## low-density a-InGaZnO4 (5.53 g/cm³) with interstitial H, site-averaged value
HSE06 (relaxed in HSE06) + transition-state theory with r²SCAN prefactors results
remark: a learned potential made the glass; not checked against measurements; only 11 of 32 sites gave a value; in r2SCAN it would probably ionise first at some sites; a larger cell would probably lower r2SCAN's barrier at some sites
log10 rate constant (s⁻¹) at 100 °C for transfer of H from metal to oxygen forming OH, lowest-barrier path, charge state -1: -0.4

## molecular H2 interstitial defect in a-In2O3, averaged over sites bordering voids
HSE06 + transition-state theory with r²SCAN prefactors results
remark: a learned potential made the glass; not checked against measurements
decimal logarithm of the lowest-barrier H2 hopping rate per second at 100 °C, charge 0: 2.9
decimal logarithm of the lowest-barrier H2 hopping rate per second at 250 °C, charge 0: 5.6
decimal logarithm of the lowest-barrier H2 hopping rate per second at 400 °C, charge 0: 7.1

## vacancy-trapped H atom on an O site in amorphous In–Ga–Sn–Zn–O, In:Ga:Sn:Zn = 2:1:1:2, site-averaged value
HISS + transition-state theory with r²SCAN prefactors results
remark: a learned potential made the glass; not checked against measurements
log10 rate constant (s⁻¹) at 100 °C for M–H → M′–H transfer over the lowest barrier, q = +1: -8.0
log10 rate constant (s⁻¹) at 250 °C for M–H → M′–H transfer over the lowest barrier, q = +1: -1.8
log10 rate constant (s⁻¹) at 400 °C for M–H → M′–H transfer over the lowest barrier, q = +1: 1.7

## interstitial H in amorphous In-Ga-Zn-O with an In:Ga:Zn atomic ratio of 1:3:2, site-averaged value
HISS + transition-state theory with r²SCAN prefactors results
remark: a learned potential made the glass; not checked against measurements
log10 of the proton hop rate (s⁻¹) to another O, lowest-barrier hop, charge state +1, 100 °C: 3.5

## V_O+H complex in a-InYO with In:Y = 5:1, site-averaged value
HISS + transition-state theory with r²SCAN prefactors results
remark: a learned potential made the glass; not checked against measurements; in r2SCAN it would probably ionise first at some sites
log10 rate constant (s⁻¹) at 100 °C for M–H → M′–H transfer over the lowest barrier, q = +1: -5.3
log10 rate constant (s⁻¹) at 250 °C for M–H → M′–H transfer over the lowest barrier, q = +1: 0.1
log10 rate constant (s⁻¹) at 400 °C for M–H → M′–H transfer over the lowest barrier, q = +1: 3.1

## interstitial H in amorphous In-Hf-Zn-O with an In:Hf:Zn atomic ratio of 3:1:2, site-averaged value
DD-PBE0 + transition-state theory with r²SCAN prefactors results
remark: a learned potential made the glass; not checked against measurements; in r2SCAN it would probably ionise first at some sites
log10 rate constant (s⁻¹) at 100 °C for transfer of H from metal to oxygen forming OH, lowest-barrier path, charge state -1: -0.4
log10 rate constant (s⁻¹) at 250 °C for transfer of H from metal to oxygen forming OH, lowest-barrier path, charge state -1: 3.4
log10 rate constant (s⁻¹) at 400 °C for transfer of H from metal to oxygen forming OH, lowest-barrier path, charge state -1: 5.6

## fluorine incorporated in place of oxygen in an amorphous oxide of In, Ga and Zn in the atomic ratio 3:1:1, site-averaged value
r²SCAN + transition-state theory results
remark: a learned potential made the glass; not checked against measurements; a lower hop is often missed; one hop doesn't show how mobile it is
log₁₀ of the minimum-barrier F site-to-site hop rate (per s), charge +1, at 100 °C: -6.9
log₁₀ of the minimum-barrier F site-to-site hop rate (per s), charge +1, at 250 °C: -1.2
log₁₀ of the minimum-barrier F site-to-site hop rate (per s), charge +1, at 400 °C: 1.9

## oxygen vacancy (V_O) in amorphous indium gallium tin oxide with In:Ga:Sn = 4:1:1, site-averaged value
DD-PBE0 + transition-state theory with r²SCAN prefactors results
remark: a learned potential made the glass; not checked against measurements; leaves out hops that are too fast for the theory, which lowers the mean
lg(k/s⁻¹) of lowest-barrier vacancy hopping at 100 °C in charge state +2: 3.1
lg(k/s⁻¹) of lowest-barrier vacancy hopping at 250 °C in charge state +2: 6.0
lg(k/s⁻¹) of lowest-barrier vacancy hopping at 400 °C in charge state +2: 7.5

## O vacancy that has trapped two H in amorphous In–Zn oxide of composition In:Zn = 1:2, site-averaged value
HISS + transition-state theory with r²SCAN prefactors results
remark: a learned potential made the glass; not checked against measurements; a larger cell would probably lower r2SCAN's barrier at some sites
log10 of the lowest-barrier reaction rate (per second) from two H on metals to one H on metal and a hydroxyl at 250 °C in charge state 0: 0.5

## interstitial oxygen in amorphous indium zinc oxide (In:Zn = 5:1), site-averaged value
HSE06 (relaxed in HSE06) + transition-state theory with r²SCAN prefactors results
remark: a learned potential made the glass; not checked against measurements; it may sooner change its charge at most sites; a lower hop is often missed
log10 of the lowest-barrier hop rate per second, charge 0, O-O bond passing to another pair of O, at 100 °C: -7.0
log10 of the lowest-barrier hop rate per second, charge 0, O-O bond passing to another pair of O, at 250 °C: -1.2
log10 of the lowest-barrier hop rate per second, charge 0, O-O bond passing to another pair of O, at 400 °C: 2.0

## an O vacancy holding one H in amorphous In-Ga-Zn oxide (In:Ga:Zn = 5:1:6), mean over sites
HSE06 (relaxed in HSE06) + transition-state theory with r²SCAN prefactors results
remark: a learned potential made the glass; not checked against measurements; in r2SCAN it would probably ionise first at some sites
log10 rate constant (s⁻¹) at 100 °C for transfer of H from metal to oxygen forming OH, lowest-barrier path, charge state +1: -0.9

## interstitial hydrogen in amorphous indium gallium oxide (In:Ga = 1:2), site-averaged value
HSE06 (relaxed in HSE06) + transition-state theory with r²SCAN prefactors results
remark: a learned potential made the glass; not checked against measurements; leaves out hops that are too fast for the theory, which lowers the mean
log10 of the proton hop rate (s⁻¹) to another O, lowest-barrier hop, charge state +1, 250 °C: 6.0
log10 of the proton hop rate (s⁻¹) to another O, lowest-barrier hop, charge state +1, 400 °C: 7.6

## interstitial chlorine in amorphous indium zinc oxide (In:Zn = 1:3), site-averaged value
HISS + transition-state theory with r²SCAN prefactors results
remark: a learned potential made the glass; not checked against measurements; a lower hop is often missed; one hop doesn't show how mobile it is
log₁₀ of the minimum-barrier Cl site-to-site hop rate (per s), charge -1, at 100 °C: -5.7
log₁₀ of the minimum-barrier Cl site-to-site hop rate (per s), charge -1, at 250 °C: -0.4
log₁₀ of the minimum-barrier Cl site-to-site hop rate (per s), charge -1, at 400 °C: 2.4

## V_O+H complex in a-InWO with In:W = 14:1, site-averaged value
HSE06 + transition-state theory with r²SCAN prefactors results
remark: a learned potential made the glass; not checked against measurements; only 4 of 12 sites gave a value; in r2SCAN it would probably ionise first at some sites
log10 of the lowest-barrier hop's rate per second (charge +1, the O about the H rearrange, at 100 °C): 6.7
log10 of the lowest-barrier hop's rate per second (charge +1, the O about the H rearrange, at 250 °C): 8.5
log10 of the lowest-barrier hop's rate per second (charge +1, the O about the H rearrange, at 400 °C): 9.6

## interstitial F in amorphous In-Ga oxide (In:Ga = 2:1), mean over sites
HISS + transition-state theory with r²SCAN prefactors results
remark: a learned potential made the glass; not checked against measurements; a lower hop is often missed; one hop doesn't show how mobile it is; leaves out hops that are too fast for the theory, which lowers the mean
log₁₀ of the minimum-barrier F site-to-site hop rate (per s), charge -1, at 100 °C: -2.1
log₁₀ of the minimum-barrier F site-to-site hop rate (per s), charge -1, at 250 °C: 2.2
log₁₀ of the minimum-barrier F site-to-site hop rate (per s), charge -1, at 400 °C: 4.5

## interstitial hydrogen in amorphous indium zinc oxide (In:Zn = 1:5), site-averaged value
DD-PBE0 + transition-state theory with r²SCAN prefactors results
remark: a learned potential made the glass; not checked against measurements; in r2SCAN it would probably ionise first at some sites; a larger cell would probably lower r2SCAN's barrier at some sites
log10 rate constant (s⁻¹) at 100 °C for M–H → M′–H transfer over the lowest barrier, q = -1: 0.2